First-principles data

Q: What does r2SCAN+rVV10 give for the reaction PCl3 → PCl2* + Cl* (opening one of the surface's Si-Si bonds) on hydrogen-terminated silicon (110) surface with one H atom on each topmost Si (cell footprint 1.25 nm²)?
A: The d_TS(P–Si) of the bond formed in the reaction is 2.65 Å, the d_TS(Cl–Si) of the bond formed in the reaction is 2.52 Å, the d_TS(P–Cl) of the bond cleaved in the reaction is 2.74 Å, the Si-Si distance at the transition state, for a bond that the reaction breaks is 2.42 Å and the lower bound on the imaginary frequency of the transition state is 167 cm-1.